DFT-r2SCAN predicts that a metal with a share of the trapped electrons at interstitial H (charge -1; with two electrons trapped on metals) in amorphous In-Ga-Zn-O (In:Ga:Zn = 1:1:2) (remark: such values missed their lab check, which had only other elements; a learned potential made the glass; most sites may ionize in a larger cell; some sites aren't minima in HSE06; most sites include a lasting rearrangement of the glass; most sites are probably less stable than at charge +1) has a mean absolute ¹¹⁵In NQCC (C_Q) for the 5 sites with 5 O in the first coordination shell of 175 MHz.

DFT-r2SCAN predicts that a metal with a share of the trapped electrons at an O vacancy holding one H (charge -1; with two electrons trapped on metals) in In2O3 with an amorphous structure (remark: such values missed their lab check, which had only other elements; a learned potential made the glass; most sites may ionize in a larger cell; some sites aren't minima in HSE06; some sites include a lasting rearrangement of the glass; most sites are probably less stable than at charge +1) has a mean absolute ¹¹⁵In NQCC (C_Q) for the 5 sites with 5 O in the first coordination shell of 172 MHz.